DFT results

Formula & Symmetry & System & Theory & V/N [Å³/atom] \\
\hline
Hf4Zr4Mo3WIr4 & No. 215 & +1.5% biaxial strain parallel to (001) & HSE06 & 18.0 \\